Calculated properties

DFT-HSE06 run on tetragonal CaRhSi (space group P4/nmm) (remark: without LO-TO splitting) finished: highest zone-center phonon frequency = 356 cm-1